Computed values

- acetylacetone (enol) adsorbed on GaN(0001), with three F for every four top Ga atoms, molecular adsorption, coverage 0.95 nm⁻²: ωB97M-V//r²SCAN+rVV10 (remark: not checked against measurements; the slab has an unscreened polarization field; a bond of the surface opens) adsorption energy E_ads (negative = exothermic) -2.85 eV
- aniline adsorbed on fluorinated anatase TiO2(001), with 4.7 terminal F per nm², coverage 0.78 per nm², intact: r²SCAN+rVV10 (remark: not checked against measurements; the real surface's reconstruction is left out) adsorption energy E_ads (negative = exothermic) -1.43 eV